Computed values

According to DFT (PBE), AuCoAs (P-62m, #189) (at 5 GPa) has a net magnetic moment of 0.30 μB/atom.
According to DFT (LDA), RuCoNi (I4mm, #107) (remark: doubtful) has a net magnetic moment of 0.31 μB/atom.
According to TPSS, Sr2TiRuO6 (P4/mmm, #123) (at 1.5 GPa) has a net magnetic moment of 0.12 μB/atom.
At the DFT (PBE) level, Ni7Au6Ge2 (Fd-3m, #227) shows a net magnetic moment of 0.00 μB/atom.
At the DFT (PBE) level, Mn3Co3Sn2 (Amm2, #38) (-1% (001) biaxial strain) shows a net magnetic moment of 1.38 μB/atom.
According to PW91, RuCoPdNi (Pmmm, #47) (using the FeCoPdNi cell parameters) has a net magnetic moment of 0.81 μB/atom.
According to PBE+U, H4MnO2Cl2 (C2/m, #12) has a net magnetic moment of 0.56 μB/atom.
At the DFT (PBE) level, SnVS4 (P-3m1, #164) shows a net magnetic moment of 0.11 μB/atom.
According to DFT (PBEsol), Co2NiCu (Pmm2, #25) ((001) biaxial strain, ε_∥ = -3.6%, ε_⊥ = 0) has a net magnetic moment of 0.90 μB/atom.
According to DFT (r2SCAN), NaMnNO4 (Pnma) has a net magnetic moment of 0.00 μB/atom.
According to DFT (PBEsol), FeAlF5 (Immm, #71) (uniaxial strain ∥ [010]: +0.75%) has a net magnetic moment of 0.57 μB/atom.
At the DFT (PBEsol) level, Fe3Co5 (Pm, #6) shows a net magnetic moment of 1.98 μB/atom.
At the DFT (r2SCAN) level, RbV3P5O19 (P1, #1) shows a net magnetic moment of 0.04 μB/atom.
According to DFT (PBE), Cr3FeSi4 (R3, #146) (+3.6% (0001) biaxial strain) has a net magnetic moment of 0.37 μB/atom.
According to DFT (PBEsol), Fe2AsBr (P-6m2) (at 10 GPa) has a net magnetic moment of 0.93 μB/atom.
According to DFT (r2SCAN), EuSrO2 (P2/m, #10) (uniaxial strain ∥ [001]: +3.6%) has a net magnetic moment of 1.75 μB/atom.
According to revPBE, GdYO2 (R3m, #160) has a net magnetic moment of 1.70 μB/atom.
According to HSEsol, Nd2FeO4 (I4/mmm, #139) has a net magnetic moment of 1.43 μB/atom.
According to DFT (PBE), MnFeNi2 (I-4m2, #119) has a net magnetic moment of 1.84 μB/atom.
At the DFT (LDA) level, RuCo2 (P-3m1) shows a net magnetic moment of 0.85 μB/atom.
According to DFT (PBEsol), MoAs2 (Pa-3, #205) has a net magnetic moment of 0.67 μB/atom.
At the DFT (PBE) level, Mn6In2CN (P4/mmm, #123) shows a net magnetic moment of 0.81 μB/atom.
According to DFT (r2SCAN), Ca4In2Mn2O11 (P4/mmm, #123) (remark: not the ground state) has a net magnetic moment of 0.32 μB/atom.
According to DFT (LDA), Co2AgCu2 (R-3m, #166) has a net magnetic moment of 0.64 μB/atom.